Relaxed structures from a DFT study of Ti on C's site at the 30° Shockley partial in C (Fd-3m)

They can include metastable forms and reference structures, such as a clean host or a free molecule. Learned potentials proposed many of the starting structures, and made any amorphous part.

The defect in the dipole's cell (C575Ti), relaxed in r2SCAN:
576
Lattice="13.4648 -12.3769 0.6472 12.7765 12.3769 -0.4994 0 0 10.0687" pbc="T T T"
C 7.858 4.351 -0.155
C 7.857 5.912 -0.17
C 10.812 3.851 -0.053
C 16.616 4.386 -0.075
C 12.255 5.909 -0.052
C 16.608 5.915 -0.088
C 9.328 6.428 -0.107
C 18.054 6.432 -0.134
C 9.341 7.981 -0.09
C 9.402 1.782 -0.02
C 13.77 1.8 0.019
C 10.847 2.309 -0.013
C 15.205 2.322 -0.004
C 15.177 3.862 -0.04
C 12.265 4.368 -0.042
C 13.709 6.422 -0.049
C 13.718 7.962 -0.036
C 10.817 8.487 -0.044
C 15.169 8.471 -0.046
C 10.857 10.031 0.003
C 15.193 10.01 -0.011
C 12.331 10.546 0.028
C 8.116 -0.293 0.135
C 12.393 -0.262 0.092
C 16.688 -0.254 0.117
C 9.507 0.237 0.079
C 13.823 0.256 0.077
C 8.141 -1.854 0.206
C 16.815 -1.805 0.199
C 18.011 0.318 0.173
C 18.369 -4.387 0.325
C 6.735 -3.941 0.308
C 6.734 -2.455 0.301
C 5.28 -4.429 0.37
C 19.859 -3.879 0.413
C 19.833 -2.338 0.401
C 3.852 -1.86 0.465
C 21.379 -1.789 0.602
C 3.886 -0.283 0.558
C 2.506 0.25 0.62
C 2.63 1.814 0.74
C 25.881 -0.263 0.755
C 21.5 -0.225 0.85
C 24.462 0.268 0.786
C 4.13 2.314 0.805
C 4.161 3.859 0.867
C 21.666 2.388 0.976
C 21.681 3.912 0.996
C 5.644 4.352 0.983
C 20.224 1.902 1.105
C 8.607 3.84 1.143
C 18.784 4.408 1.102
C 18.782 5.93 1.099
C 7.124 6.43 1.058
C 6.026 -0.437 1.2
C 7.183 1.743 1.157
C 8.639 2.293 1.191
C 17.357 2.361 1.221
C 13 3.855 1.228
C 17.341 3.888 1.178
C 10.07 4.364 1.182
C 14.446 4.372 1.218
C 10.062 5.912 1.171
C 14.435 5.909 1.206
C 11.526 6.424 1.2
C 15.883 6.425 1.184
C 11.538 7.969 1.216
C 15.888 7.956 1.192
C 13.001 8.48 1.232
C 11.654 0.251 1.341
C 15.954 0.259 1.345
C 11.59 1.795 1.272
C 15.93 1.813 1.264
C 13.032 2.314 1.265
C 13.037 10.022 1.273
C 14.494 10.537 1.275
C 11.752 -10.54 1.372
C 13.209 -10.028 1.379
C 13.24 -8.485 1.425
C 14.702 -7.977 1.446
C 13.229 -3.862 1.447
C 13.192 -2.321 1.418
C 10.286 -1.816 1.421
C 14.629 -1.805 1.417
C 10.225 -0.272 1.365
C 14.547 -0.258 1.362
C 18.833 -0.213 1.377
C 7.346 0.202 1.352
C 10.351 -7.959 1.461
C 10.353 -6.426 1.475
C 14.71 -6.434 1.468
C 11.799 -5.914 1.459
C 16.173 -5.926 1.503
C 11.785 -4.376 1.453
C 16.16 -4.38 1.497
C 8.885 -3.882 1.494
C 17.622 -3.863 1.542
C 8.86 -2.345 1.464
C 17.58 -2.315 1.502
C 6.009 -1.909 1.548
C 19.038 -1.778 1.544
C 20.191 0.43 1.473
C 19.117 -6.462 1.629
C 7.455 -5.936 1.553
C 7.45 -4.416 1.552
C 20.597 -4.39 1.704
C 4.556 -3.916 1.653
C 4.572 -2.393 1.669
C 22.079 -3.877 1.803
C 4.739 0.212 1.792
C 22.111 -2.328 1.86
C 23.614 -1.822 1.915
C 1.786 -0.272 1.858
C 0.369 0.258 1.891
C 23.738 -0.256 2.024
C 22.354 0.281 2.087
C 4.866 1.763 2.059
C 22.39 1.857 2.179
C 6.386 2.244 2.306
C 6.385 3.819 2.291
C 19.5 3.939 2.345
C 20.958 4.426 2.281
C 7.858 5.91 2.349
C 19.497 2.453 2.355
C 7.859 4.349 2.363
C 16.617 4.39 2.445
C 16.608 5.919 2.431
C 9.328 6.428 2.411
C 18.055 6.434 2.383
C 9.341 7.981 2.429
C 9.393 1.78 2.501
C 13.77 1.801 2.539
C 18.086 1.857 2.472
C 10.843 2.307 2.507
C 15.204 2.323 2.517
C 10.81 3.85 2.465
C 15.177 3.864 2.479
C 12.265 4.367 2.476
C 12.255 5.909 2.465
C 13.71 6.423 2.468
C 13.72 7.963 2.48
C 10.816 8.486 2.475
C 15.174 8.475 2.47
C 10.855 10.031 2.522
C 15.207 10.015 2.504
C 12.328 10.545 2.546
C 13.916 -10.551 2.624
C 12.395 -0.261 2.614
C 16.711 -0.246 2.62
C 9.467 0.239 2.611
C 13.82 0.256 2.6
C 18.107 0.289 2.582
C 11.051 -10.013 2.658
C 15.388 -10.037 2.652
C 11.071 -8.474 2.699
C 15.425 -8.494 2.705
C 12.522 -7.966 2.694
C 12.527 -6.427 2.713
C 9.627 -5.917 2.747
C 13.981 -5.916 2.721
C 9.616 -4.386 2.74
C 13.967 -4.375 2.716
C 11.055 -3.865 2.712
C 15.42 -3.861 2.733
C 11.022 -2.326 2.682
C 15.38 -2.319 2.7
C 8.118 -1.835 2.728
C 12.455 -1.806 2.664
C 16.825 -1.794 2.713
C 8.024 -0.302 2.663
C 16.899 -7.992 2.758
C 8.183 -6.435 2.787
C 16.91 -6.44 2.78
C 18.381 -5.931 2.85
C 18.378 -4.369 2.838
C 6.716 -3.898 2.829
C 6.701 -2.354 2.822
C 5.277 -4.419 2.887
C 19.856 -3.843 2.908
C 19.855 -2.271 2.892
C 3.886 -1.859 2.979
C 21.397 -1.782 3.107
C 3.992 -0.302 3.061
C 2.555 0.245 3.118
C 20.268 0.43 3.194
C 25.875 -0.263 3.278
C 21.588 -0.223 3.304
C 24.457 0.268 3.31
C 2.643 1.81 3.25
C 4.136 2.308 3.316
C 4.165 3.858 3.38
C 20.257 1.91 3.525
C 21.681 2.4 3.473
C 21.688 3.92 3.507
C 5.645 4.354 3.498
C 18.784 4.422 3.627
C 18.78 5.938 3.623
C 7.121 6.441 3.57
C 7.161 1.736 3.684
C 8.632 2.287 3.711
C 17.369 2.348 3.732
C 8.604 3.836 3.662
C 13.001 3.855 3.746
C 17.346 3.886 3.694
C 10.069 4.362 3.7
C 14.446 4.373 3.736
C 10.062 5.91 3.688
C 14.435 5.91 3.723
C 11.526 6.423 3.717
C 15.881 6.426 3.702
C 11.539 7.967 3.733
C 15.886 7.955 3.711
C 13.003 8.479 3.748
C 18.969 -0.203 3.793
C 11.592 1.795 3.789
C 15.942 1.813 3.782
C 13.033 2.314 3.783
C 13.04 10.022 3.786
C 14.498 10.537 3.787
C 11.752 -10.54 3.891
C 13.209 -10.026 3.897
C 13.241 -8.483 3.942
C 13.197 -2.318 3.935
C 10.288 -1.815 3.933
C 14.638 -1.801 3.934
C 10.232 -0.271 3.874
C 14.568 -0.256 3.876
C 7.271 0.2 3.937
C 11.657 0.251 3.852
C 15.996 0.266 3.857
C 10.354 -7.954 3.976
C 14.703 -7.974 3.963
C 10.356 -6.423 3.992
C 14.713 -6.43 3.985
C 11.801 -5.911 3.976
C 16.177 -5.919 4.02
C 11.788 -4.374 3.97
C 16.168 -4.37 4.013
C 8.886 -3.881 4.005
C 13.233 -3.859 3.965
C 8.862 -2.344 3.976
C 17.604 -2.296 4.014
C 19.078 -1.744 4.04
C 19.118 -6.456 4.143
C 7.456 -5.932 4.062
C 7.45 -4.415 4.059
C 17.634 -3.848 4.056
C 20.594 -4.366 4.214
C 4.552 -3.918 4.176
C 4.562 -2.4 4.205
C 5.983 -1.905 4.159
C 22.077 -3.868 4.32
C 22.11 -2.317 4.376
C 23.608 -1.816 4.435
C 1.801 -0.272 4.362
C 4.66 0.219 4.376
C 0.386 0.258 4.394
C 5.971 -0.434 4.524
C 23.712 -0.25 4.55
C 22.281 0.299 4.599
C 4.844 1.773 4.588
C 22.37 1.861 4.692
C 6.378 2.257 4.826
C 19.536 2.375 4.846
C 6.382 3.824 4.808
C 19.52 3.911 4.849
C 20.964 4.425 4.794
C 7.858 4.352 4.878
C 7.857 5.913 4.862
C 16.608 5.919 4.946
C 9.328 6.429 4.927
C 18.053 6.438 4.9
C 9.342 7.982 4.943
C 9.402 1.782 5.015
C 18.119 1.841 4.974
C 10.847 2.31 5.023
C 15.21 2.322 5.032
C 10.812 3.852 4.982
C 15.179 3.863 4.994
C 12.265 4.368 4.994
C 16.617 4.39 4.958
C 12.255 5.91 4.983
C 13.709 6.423 4.986
C 13.719 7.962 4.998
C 10.818 8.486 4.989
C 15.169 8.472 4.989
C 10.861 10.029 5.035
C 15.194 10.01 5.024
C 13.924 -10.55 5.135
C 12.398 -0.261 5.129
C 16.772 -0.241 5.117
C 9.507 0.237 5.115
C 13.831 0.257 5.114
C 18.218 0.303 5.058
C 13.775 1.801 5.055
C 12.336 10.545 5.059
C 11.046 -10.015 5.174
C 15.393 -10.037 5.165
C 11.071 -8.473 5.215
C 15.428 -8.493 5.219
C 12.523 -7.965 5.21
C 12.529 -6.424 5.229
C 13.984 -5.913 5.237
C 13.972 -4.371 5.232
C 11.055 -3.863 5.229
C 15.427 -3.855 5.249
C 11.022 -2.324 5.199
C 15.394 -2.311 5.214
C 8.141 -1.853 5.24
C 12.458 -1.804 5.181
C 16.846 -1.784 5.225
C 8.115 -0.293 5.17
C 16.901 -7.991 5.273
C 8.183 -6.43 5.303
C 16.912 -6.438 5.295
C 9.628 -5.914 5.264
C 9.615 -4.383 5.257
C 6.735 -3.94 5.342
C 6.734 -2.454 5.335
C 18.383 -5.927 5.365
C 5.279 -4.426 5.404
C 18.381 -4.361 5.354
C 19.856 -3.83 5.423
C 19.857 -2.248 5.413
C 3.852 -1.86 5.5
C 21.384 -1.766 5.628
C 3.886 -0.282 5.592
C 2.507 0.25 5.653
C 25.896 -0.263 5.781
C 21.552 -0.208 5.845
C 24.49 0.268 5.808
C 2.631 1.814 5.773
C 4.131 2.315 5.838
C 4.162 3.861 5.9
C 21.684 2.405 5.997
C 21.692 3.924 6.025
C 5.644 4.355 6.015
C 20.241 1.941 6.083
C 18.787 4.425 6.132
C 18.782 5.939 6.133
C 7.123 6.438 6.082
C 6.026 -0.437 6.235
C 7.183 1.743 6.191
C 8.638 2.293 6.225
C 17.378 2.356 6.238
C 8.607 3.841 6.177
C 17.35 3.887 6.201
C 10.069 4.365 6.217
C 10.062 5.913 6.205
C 14.436 5.909 6.24
C 11.526 6.425 6.235
C 15.883 6.425 6.219
C 15.888 7.956 6.227
C 11.593 1.795 6.307
C 15.954 1.813 6.293
C 13.035 2.313 6.299
C 13.002 3.855 6.263
C 14.448 4.372 6.252
C 11.538 7.969 6.251
C 13.001 8.48 6.267
C 13.038 10.023 6.307
C 14.494 10.537 6.31
C 11.766 -10.537 6.4
C 13.216 -10.025 6.409
C 14.648 -1.798 6.448
C 10.226 -0.272 6.399
C 14.586 -0.255 6.384
C 18.916 -0.181 6.362
C 7.346 0.202 6.387
C 11.657 0.251 6.375
C 16.023 0.268 6.367
C 20.269 0.471 6.402
C 13.245 -8.482 6.457
C 14.705 -7.973 6.479
C 10.358 -7.95 6.493
C 10.358 -6.42 6.508
C 14.715 -6.429 6.501
C 11.803 -5.909 6.492
C 16.178 -5.919 6.536
C 11.79 -4.372 6.486
C 16.169 -4.37 6.53
C 8.886 -3.88 6.528
C 13.236 -3.857 6.48
C 8.861 -2.344 6.499
C 13.203 -2.316 6.451
C 17.606 -2.292 6.534
C 10.287 -1.815 6.455
C 7.457 -5.93 6.587
C 7.451 -4.413 6.586
C 17.634 -3.847 6.573
C 6.008 -1.909 6.583
C 19.061 -1.735 6.568
C 19.118 -6.456 6.659
C 20.598 -4.375 6.724
C 4.556 -3.915 6.689
C 4.572 -2.393 6.704
C 22.079 -3.87 6.833
C 4.738 0.212 6.827
C 22.112 -2.32 6.886
C 23.624 -1.82 6.945
C 1.788 -0.271 6.894
C 0.373 0.259 6.926
C 23.785 -0.256 7.039
C 22.432 0.283 7.072
C 4.865 1.764 7.093
C 22.424 1.872 7.195
C 6.386 2.245 7.34
C 6.385 3.82 7.324
C 20.966 4.436 7.311
C 19.511 2.475 7.351
C 19.508 3.951 7.369
C 7.859 4.351 7.395
C 7.857 5.914 7.38
C 9.327 6.43 7.444
C 18.056 6.433 7.419
C 9.393 1.781 7.534
C 18.105 1.863 7.489
C 10.844 2.307 7.54
C 15.213 2.321 7.546
C 10.811 3.851 7.499
C 15.181 3.861 7.51
C 12.265 4.367 7.51
C 16.621 4.385 7.475
C 12.255 5.91 7.499
C 16.61 5.916 7.464
C 13.71 6.423 7.502
C 9.34 7.984 7.461
C 13.72 7.964 7.515
C 10.816 8.488 7.51
C 15.174 8.474 7.505
C 15.206 10.015 7.539
C 12.405 -0.261 7.642
C 9.468 0.239 7.644
C 13.837 0.256 7.626
C 18.18 0.343 7.59
C 13.778 1.8 7.569
C 10.856 10.033 7.556
C 12.329 10.546 7.583
C 13.918 -10.55 7.657
C 11.068 -10.003 7.683
C 15.389 -10.036 7.686
C 11.081 -8.466 7.73
C 15.425 -8.494 7.739
C 12.527 -7.961 7.727
C 12.531 -6.423 7.746
C 13.971 -4.371 7.748
C 11.057 -3.863 7.745
C 11.026 -2.324 7.715
C 15.396 -2.311 7.732
C 12.461 -1.804 7.695
C 8.024 -0.301 7.697
C 16.779 -0.229 7.663
C 16.899 -7.992 7.791
C 8.187 -6.43 7.82
C 16.909 -6.442 7.813
C 9.631 -5.912 7.781
C 13.984 -5.914 7.754
C 9.619 -4.384 7.774
C 15.425 -3.859 7.766
C 8.119 -1.835 7.762
C 16.851 -1.783 7.751
C 18.381 -5.932 7.881
C 5.277 -4.419 7.923
C 18.375 -4.372 7.869
C 6.716 -3.898 7.864
C 19.863 -3.853 7.93
C 6.701 -2.354 7.857
C 19.843 -2.281 7.933
C 20.473 0.546 7.889
C 3.886 -1.859 8.014
C 21.409 -1.774 8.14
C 3.991 -0.302 8.097
C 2.554 0.245 8.154
C 25.878 -0.262 8.318
C 21.666 -0.196 8.267
C 24.464 0.271 8.345
C 2.642 1.809 8.285
C 4.135 2.307 8.351
C 4.164 3.857 8.414
C 20.305 1.919 8.476
C 21.707 2.425 8.497
C 21.7 3.932 8.539
C 5.645 4.353 8.532
C 7.122 6.437 8.603
C 7.161 1.736 8.718
C 8.631 2.287 8.744
C 8.603 3.837 8.695
C 17.347 3.879 8.729
C 10.068 4.362 8.734
C 18.787 4.41 8.661
C 10.061 5.911 8.721
C 18.782 5.931 8.66
C 15.882 6.423 8.736
C 15.886 7.953 8.745
C 11.593 1.795 8.821
C 15.943 1.811 8.813
C 13.035 2.313 8.814
C 17.368 2.344 8.762
C 13.002 3.854 8.779
C 14.447 4.371 8.768
C 14.436 5.908 8.757
C 11.525 6.424 8.751
C 11.538 7.968 8.767
C 13.002 8.479 8.783
C 13.038 10.022 8.822
C 14.497 10.537 8.823
C 11.754 -10.538 8.925
C 13.209 -10.026 8.933
C 10.233 -0.271 8.906
C 14.571 -0.256 8.901
C 11.66 0.251 8.882
C 15.997 0.265 8.886
C 13.241 -8.484 8.977
C 14.701 -7.977 8.997
C 10.362 -7.946 9.01
C 10.359 -6.419 9.026
C 14.709 -6.436 9.019
C 11.803 -5.909 9.01
C 11.789 -4.373 9.004
C 16.155 -4.392 9.048
C 8.887 -3.882 9.039
C 13.233 -3.859 8.998
C 8.862 -2.345 9.01
C 13.199 -2.318 8.967
C 10.289 -1.815 8.966
C 14.639 -1.801 8.965
C 7.271 0.2 8.971
C 7.456 -5.935 9.097
C 16.168 -5.931 9.053
C 7.45 -4.416 9.094
C 17.604 -3.883 9.092
C 17.578 -2.344 9.063
C 19.033 -1.991 9.143
C 19.117 -6.459 9.177
C 20.596 -4.377 9.25
C 4.552 -3.919 9.211
C 4.562 -2.4 9.24
C 5.983 -1.906 9.193
Ti 19.541 -0.201 9.284
C 22.076 -3.87 9.355
C 22.112 -2.314 9.411
C 1.798 -0.272 9.4
C 4.659 0.218 9.41
C 0.379 0.258 9.434
C 23.605 -1.814 9.473
C 5.971 -0.434 9.558
C 23.7 -0.247 9.592
C 22.266 0.314 9.629
C 4.844 1.773 9.622
C 22.362 1.867 9.73
C 6.382 3.823 9.843
C 20.962 4.412 9.83
C 6.378 2.256 9.861
C 19.522 2.321 9.895
C 19.519 3.882 9.883
C 18.073 1.828 10.033
C 13.92 -10.551 10.173
C 11.042 -10.015 10.211
C 15.39 -10.039 10.201
C 12.521 -7.967 10.246
C 11.021 -2.325 10.233
C 12.455 -1.806 10.213
C 11.069 -8.474 10.251
C 15.425 -8.497 10.255
C 16.898 -7.996 10.308
C 8.18 -6.437 10.339
C 12.527 -6.427 10.265
C 16.907 -6.447 10.331
C 9.627 -5.918 10.299
C 13.979 -5.918 10.272
C 9.614 -4.386 10.292
C 13.965 -4.378 10.268
C 11.054 -3.865 10.263
C 15.415 -3.868 10.284
C 15.376 -2.324 10.251
C 18.378 -5.94 10.403
